* single Cu atom on freestanding pristine monolayer HfSe$_{2}$ in the 1T phase: r2SCAN+rVV10 (remark: this method missed its lab check) E$_{ads}$ at the most favorable site, referenced to the isolated atom, positive for binding 2.87 eV, energy change on moving one Cu atom from the bulk to its most stable site 1.27 eV
* Ag single atom on pristine 1H-phase WS$_{2}$ monolayer, free-standing: RPBE on r2SCAN+rVV10 geometries (remark: the same calculation in r2SCAN+rVV10 missed its lab check) E$_{ads}$ at the most favorable site, referenced to the isolated atom, positive for binding 0.03 eV, transition-state energy for penetration relative to the free atom 8.05 eV
* Al in Fm-3m, Cu-F pair (Cu on Al's site and F off-centre on a vacant Al site), 108-site supercell, 3.36 Å apart, on lattice sites 4.88 Å apart, sharing 2 host neighbours, F beside 3 Al: PBEsol on rescaled r2SCAN geometries (remark: the same calculation in r2SCAN missed its lab check on indium's pairs in Cu and Ag; takes r2SCAN's k-mesh correction, which is too large for this functional; may include binding to the vacancy beside F; may not be converged with the k-mesh) binding energy E$_{b}$ (positive values indicate an attractive interaction) 0.046 eV
* one Au atom on free-standing graphene with a divacancy: r2SCAN+rVV10 (remark: this method missed its lab check) E$_{ads}$ at the most favorable site, referenced to the isolated atom, positive for binding 5.08 eV, transition-state energy for penetration relative to the free atom -5.08 eV, energy change on moving one Au atom from the bulk to its most stable site -1.27 eV, energy at the through-sheet saddle point with respect to bulk gold -1.27 eV, most favorable site energy, adatom on the perfect sheet as reference -4.58 eV, transition-state energy of through-layer migration, adatom on the pristine layer as reference -4.58 eV
* one manganese atom on an unsupported 1T-phase ZrS$_{2}$ monolayer with one sulfur vacancy on the upper side: HSE06+rVV10 on r2SCAN+rVV10 geometries (remark: the same calculation in r2SCAN+rVV10 missed its lab check; a site away from the opening is lower) E$_{ads}$ at the most favorable site, referenced to the isolated atom, positive for binding 2.43 eV, most favorable site energy, adatom on the perfect sheet as reference -0.11 eV
* Cu in Fm$\bar{3}$m, Al_Cu-C_i pair, 108-site supercell: RPBE on rescaled r2SCAN geometries (remark: not checked against measurements; may not be converged with the k-mesh) binding energy (most stable structure identified, positive for attraction and negative for repulsion) 0.024 eV
* single Ir adatom on free-standing pristine graphene under 6% biaxial tensile strain: rev-vdW-DF2 on r2SCAN+rVV10 geometries (remark: the same calculation in r2SCAN+rVV10 missed its lab check) E$_{ads}$ at the most favorable site, referenced to the isolated atom, positive for binding 2.04 eV, transition-state energy for penetration relative to the free atom 0.46 eV
* one Rh atom on free-standing pristine monolayer h-BN, at 6% biaxial tension: RPBE on r2SCAN+rVV10 geometries (remark: the same calculation in r2SCAN+rVV10 missed its lab check) E$_{ads}$ at the most favorable site, referenced to the isolated atom, positive for binding 1.06 eV, transition-state energy for penetration relative to the free atom 2.90 eV
* single Na adatom on a free-standing pristine GaS monolayer: r2SCAN+rVV10 (remark: this method missed its lab check) E$_{ads}$ at the most favorable site, referenced to the isolated atom, positive for binding 0.87 eV, transition-state energy for penetration relative to the free atom 1.42 eV, energy change on moving one Na atom from the bulk to its most stable site 0.27 eV, energy at the through-sheet saddle point with respect to bulk sodium 2.55 eV
* one Au atom on free-standing monolayer h-BN with a four-atom hole (one N and its three neighbours) whose 6 rim atoms are replaced by O: HSE06+rVV10 on r2SCAN+rVV10 geometries (remark: the same calculation in r2SCAN+rVV10 missed its lab check; a site away from the opening is lower) E$_{ads}$ at the most favorable site, referenced to the isolated atom, positive for binding 0.28 eV, most favorable site energy, adatom on the perfect sheet as reference 0.05 eV
* single W adatom on a free-standing pristine InSe monolayer: HSE06+rVV10 on r2SCAN+rVV10 geometries (remark: the same calculation in r2SCAN+rVV10 missed its lab check) E$_{ads}$ at the most favorable site, referenced to the isolated atom, positive for binding 3.74 eV, transition-state energy for penetration relative to the free atom -1.11 eV
* single Bi atom on free-standing graphene with a six-atom vacancy (one ring removed) whose 6 edge atoms are substituted by N: HSE06+rVV10 on r2SCAN+rVV10 geometries (remark: the same calculation in r2SCAN+rVV10 missed its lab check) E$_{ads}$ at the most favorable site, referenced to the isolated atom, positive for binding 3.84 eV, most favorable site energy, adatom on the perfect sheet as reference -3.65 eV
* one Cu atom on a substrate-free 1H-NbS$_{2}$ single layer with an isolated S vacancy in the upper atomic plane of S: r2SCAN+rVV10 on rev-vdW-DF2 geometries (remark: this method missed its lab check; noisy, as this method makes the sheet falsely magnetic) E$_{ads}$ at the most favorable site, referenced to the isolated atom, positive for binding 3.28 eV, transition-state energy for penetration relative to the free atom -1.04 eV, most favorable site energy, adatom on the perfect sheet as reference 0.17 eV, transition-state energy of through-layer migration, adatom on the pristine layer as reference 2.41 eV
* one Ag atom on free-standing pristine monolayer 1T-TiS2: RPBE on r2SCAN+rVV10 geometries (remark: the same calculation in r2SCAN+rVV10 missed its lab check) E$_{ads}$ at the most favorable site, referenced to the isolated atom, positive for binding 1.30 eV, transition-state energy for penetration relative to the free atom 1.51 eV
* one Ag atom on free-standing monolayer 1H-MoS2 with one S vacancy in the upper face, at 6% biaxial tension: rev-vdW-DF2 on r2SCAN+rVV10 geometries (remark: the same calculation in r2SCAN+rVV10 missed its lab check) E$_{ads}$ at the most favorable site, referenced to the isolated atom, positive for binding 3.05 eV, transition-state energy for penetration relative to the free atom -0.19 eV, most favorable site energy, adatom on the perfect sheet as reference -2.06 eV, transition-state energy of through-layer migration, adatom on the pristine layer as reference 0.80 eV
* isolated Mo atom on suspended single-layer h-BN containing a V_B, strained 6% biaxially in tension: r2SCAN+rVV10 (remark: this method missed its lab check) E$_{ads}$ at the most favorable site, referenced to the isolated atom, positive for binding 9.63 eV, transition-state energy for penetration relative to the free atom -9.09 eV, energy change on moving one Mo atom from the bulk to its most stable site -3.64 eV, energy at the through-sheet saddle point with respect to bulk molybdenum -3.10 eV, most favorable site energy, adatom on the perfect sheet as reference -9.33 eV, transition-state energy of through-layer migration, adatom on the pristine layer as reference -8.80 eV
* one cobalt atom on an unsupported 1T-phase HfS$_{2}$ monolayer with one sulfur vacancy on the upper side: HSE06+rVV10 on r2SCAN+rVV10 geometries (remark: the same calculation in r2SCAN+rVV10 missed its lab check) E$_{ads}$ at the most favorable site, referenced to the isolated atom, positive for binding 3.22 eV, transition-state energy for penetration relative to the free atom -1.49 eV, most favorable site energy, adatom on the perfect sheet as reference -0.54 eV, transition-state energy of through-layer migration, adatom on the pristine layer as reference 1.19 eV
* one Mo atom on free-standing monolayer 1H-MoS2 with a 21.8° tilt boundary of pentagons and heptagons, with Mo-Mo bonds: rev-vdW-DF2 on r2SCAN+rVV10 geometries (remark: the same calculation in r2SCAN+rVV10 missed its lab check) E$_{ads}$ at the most favorable site, referenced to the isolated atom, positive for binding 5.47 eV, transition-state energy for penetration relative to the free atom -4.95 eV, most favorable site energy, adatom on the perfect sheet as reference -3.76 eV, transition-state energy of through-layer migration, adatom on the pristine layer as reference -3.24 eV
* single Zr adatom on a free-standing pristine GaS monolayer: rev-vdW-DF2 on r2SCAN+rVV10 geometries (remark: the same calculation in r2SCAN+rVV10 missed its lab check; the atom pulls one of the sheet's from its place; a lower state that displaces an atom of the sheet isn't counted) E$_{ads}$ at the most favorable site, referenced to the isolated atom, positive for binding 3.60 eV
* single Mn atom on freestanding pristine monolayer SnS$_{2}$ in the 1T phase: RPBE on r2SCAN+rVV10 geometries (remark: the same calculation in r2SCAN+rVV10 missed its lab check) E$_{ads}$ at the most favorable site, referenced to the isolated atom, positive for binding 2.83 eV, transition-state energy for penetration relative to the free atom -0.56 eV
* free-standing h-BN monolayer with one B vacancy, the 3 atoms bordering it swapped for O, plus one V adatom: HSE06+rVV10 on r2SCAN+rVV10 geometries (remark: the same calculation in r2SCAN+rVV10 missed its lab check) E$_{ads}$ at the most favorable site, referenced to the isolated atom, positive for binding 0.68 eV, transition-state energy for penetration relative to the free atom 1.22 eV, most favorable site energy, adatom on the perfect sheet as reference -0.13 eV, transition-state energy of through-layer migration, adatom on the pristine layer as reference 1.77 eV
* one Mo atom on free-standing pristine monolayer 1T-SnS2: HSE06+rVV10 on r2SCAN+rVV10 geometries (remark: the same calculation in r2SCAN+rVV10 missed its lab check; may not be converged) E$_{ads}$ at the most favorable site, referenced to the isolated atom, positive for binding 5.90 eV, transition-state energy for penetration relative to the free atom -2.28 eV
* Ir single atom on freestanding 1H-MoS$_{2}$ (monolayer) with a 21.8° tilt grain boundary of 5-7 dislocation cores and Mo-Mo bonds: RPBE on r2SCAN+rVV10 geometries (remark: the same calculation in r2SCAN+rVV10 missed its lab check) E$_{ads}$ at the most favorable site, referenced to the isolated atom, positive for binding 5.20 eV, transition-state energy for penetration relative to the free atom -4.04 eV, most favorable site energy, adatom on the perfect sheet as reference -2.76 eV, transition-state energy of through-layer migration, adatom on the pristine layer as reference -1.60 eV
* single Na atom on free-standing graphene with an O-doped divacancy (4 rim C atoms replaced by O): r2SCAN+rVV10 (remark: this method missed its lab check) E$_{ads}$ at the most favorable site, referenced to the isolated atom, positive for binding 1.82 eV, transition-state energy for penetration relative to the free atom -0.85 eV, energy change on moving one Na atom from the bulk to its most stable site -0.68 eV, energy at the through-sheet saddle point with respect to bulk sodium 0.28 eV, most favorable site energy, adatom on the perfect sheet as reference -0.89 eV, transition-state energy of through-layer migration, adatom on the pristine layer as reference 0.08 eV
* one Re adatom on free-standing monolayer h-BN with a four-atom hole (one N and its three neighbours) whose 6 rim atoms are replaced by O: rev-vdW-DF2 on r2SCAN+rVV10 geometries (remark: the same calculation in r2SCAN+rVV10 missed its lab check; a second code binds it more weakly) E$_{ads}$ at the most favorable site, referenced to the isolated atom, positive for binding 0.23 eV, transition-state energy for penetration relative to the free atom 1.33 eV
* one Cu adatom on free-standing monolayer h-BN with a tetravacancy (one N and its three neighbours removed) whose 6 rim atoms each hold one H: HSE06+rVV10 on r2SCAN+rVV10 geometries (remark: the same calculation in r2SCAN+rVV10 missed its lab check) E$_{ads}$ at the most favorable site, referenced to the isolated atom, positive for binding 0.31 eV, transition-state energy for penetration relative to the free atom 0.40 eV, most favorable site energy, adatom on the perfect sheet as reference -0.05 eV, transition-state energy of through-layer migration, adatom on the pristine layer as reference 0.66 eV
* one V atom on free-standing graphene with a 555-777 divacancy: r2SCAN+rVV10 (remark: this method missed its lab check) E$_{ads}$ at the most favorable site, referenced to the isolated atom, positive for binding 2.87 eV, transition-state energy for penetration relative to the free atom -0.01 eV, energy change on moving one V atom from the bulk to its most stable site 2.04 eV, energy at the through-sheet saddle point with respect to bulk vanadium 4.90 eV, most favorable site energy, adatom on the perfect sheet as reference -1.79 eV, transition-state energy of through-layer migration, adatom on the pristine layer as reference 1.07 eV
* one Ag atom on free-standing monolayer h-BN with a divacancy: RPBE on r2SCAN+rVV10 geometries (remark: the same calculation in r2SCAN+rVV10 missed its lab check) E$_{ads}$ at the most favorable site, referenced to the isolated atom, positive for binding 3.11 eV, transition-state energy for penetration relative to the free atom -2.87 eV, most favorable site energy, adatom on the perfect sheet as reference -3.33 eV, transition-state energy of through-layer migration, adatom on the pristine layer as reference -3.09 eV
* Pt single atom on freestanding 1H-MoS$_{2}$ (monolayer) with a 21.8° tilt grain boundary of 5-7 dislocation cores and S-S bonds: HSE06+rVV10 on r2SCAN+rVV10 geometries (remark: the same calculation in r2SCAN+rVV10 missed its lab check) E$_{ads}$ at the most favorable site, referenced to the isolated atom, positive for binding 6.39 eV, transition-state energy for penetration relative to the free atom -4.25 eV, most favorable site energy, adatom on the perfect sheet as reference -3.50 eV, transition-state energy of through-layer migration, adatom on the pristine layer as reference -1.37 eV
* Fe single atom on defective free-standing 1H-WS$_{2}$ monolayer with a seven-atom vacancy (1 W + its 6 S neighbours): r2SCAN+rVV10 (remark: this method missed its lab check; the empty opening is metastable) E$_{ads}$ at the most favorable site, referenced to the isolated atom, positive for binding 6.26 eV, energy change on moving one Fe atom from the bulk to its most stable site -1.37 eV, most favorable site energy, adatom on the perfect sheet as reference -4.60 eV
* one zirconium atom on an unsupported 1T-phase SnS$_{2}$ monolayer with one sulfur vacancy on the upper side: RPBE on r2SCAN+rVV10 geometries (remark: the same calculation in r2SCAN+rVV10 missed its lab check; a lower state that displaces an atom of the sheet isn't counted) E$_{ads}$ at the most favorable site, referenced to the isolated atom, positive for binding 8.71 eV, most favorable site energy, adatom on the perfect sheet as reference -2.73 eV
* single Nb atom on bicrystalline freestanding monolayer h-BN, 21.8° tilt boundary, 5-7 ring structure with B-B bonds: r2SCAN+rVV10 (remark: this method missed its lab check) E$_{ads}$ at the most favorable site, referenced to the isolated atom, positive for binding 1.46 eV, transition-state energy for penetration relative to the free atom 1.32 eV, energy change on moving one Nb atom from the bulk to its most stable site 5.30 eV, energy at the through-sheet saddle point with respect to bulk niobium 8.08 eV, most favorable site energy, adatom on the perfect sheet as reference -0.53 eV, transition-state energy of through-layer migration, adatom on the pristine layer as reference 2.25 eV